{"formula": "rhombohedral Au3 Rb3 Sb2", "sg": "R-3m", "xc": "r2SCAN", "density [g/cm³]": 6.73, "energy above competing phases [meV/atom]": -34, "cohesive energy [eV/atom]": 2.75}